DFT results

Calculations on LaNiGe (P63/mmc) (element: Ni) with DFT (r2SCAN) yield a mean Ni 2p3/2 core-level shift due to screening of -0.21 eV. With Boltzmann equation in PET-MAD, on a structure that the potential relaxed and DFT didn't, we obtain for orthorhombic CuSrO2Cl (Cmme) (temperature: 300) a mean lattice thermal conductivity κ_L at 300 K (BTE, machine learning potential) of 4.74 W/m-K, a lattice thermal conductivity along the most conductive direction at 300 K from the Boltzmann transport equation with a machine-learned potential of 11.16 W/m-K, a phonon thermal conductivity κ_ph in the direction where it is lowest, from the Boltzmann equation with an ML potential at 300 K of 1.11 W/m-K, a ratio of largest to smallest principal lattice thermal conductivity at 300 K from the phonon Boltzmann equation with a machine-learnt potential of 10.07, a Tr(κ_L)/3 of the isotope-pure crystal at 300 K from the phonon Boltzmann equation with an ML interatomic potential of 4.85 W/m-K and a mean relative phonon linewidth at 300 K (BTE, machine-learning potential) of 3.9 %. With DFT (r2SCAN), we obtain for pseudowollastonite-type BaGeO3 (C2/c) a magnetization M of 0.00 μB per atom. Calculations on K2CuSb (Cmcm) with r2SCAN+rVV10 yield a ρ of 3.45 g/cm^3, an energy relative to the most stable decomposition products of 30 meV per atom and an E_coh of 2.58 eV per atom. With r2SCAN+rVV10, we obtain for rhombohedral SnSb2Te4 (R-3m) a computed Kane energy parameter of the lowest vertical band-to-band transition of 0.56 eV. Calculations on BaSrTi2O6 (P63/mmc) with DD-r2SCANH with spin-orbit coupling yield an E_g^dir − E_g (DD-r2SCANH) of 0.00 eV. Calculations on hexagonal Rh6YSi3B (P-6m2) with DFT-PBEsol yield a logarithmically averaged phonon energy ħω_log of 21.1 meV and a twice the first moment of the Eliashberg function α²F(ω) of 193 meV². With r2SCAN+rVV10, we obtain for orthorhombic strontium magnesium hydride (SrMgH4) (Cmc21) a m_e* of 0.91 m_0. With DFT (r2SCAN), we obtain for cubic potassium gallium aluminum fluoride (KGa2AlF6) (Fm-3m) (remark: without LO-TO splitting) an ω_max(Γ) of 596 cm^-1. With hybrid DFT (HSE06), we obtain for orthorhombic lithium aluminum sulfide (LiAlS2) (Pna21) a computed minimum direct energy gap of 5.41 eV. Calculations on orthorhombic strontium cadmium tin selenide (SrCdSnSe4) (Ama2) with r2SCAN+rVV10 yield an enthalpy of formation of -1.08 eV per atom. With PBEsol, with the gap widened to HSE06's, we obtain for hexagonal potassium indium oxide (KInO2) (P63/mmc) (carriers: electrons) a high-frequency dielectric constant with the band gap corrected to the HSE06 value of 3.5 and a static dielectric constant ε_0 with a scissor correction to the HSE06 gap of 10.2.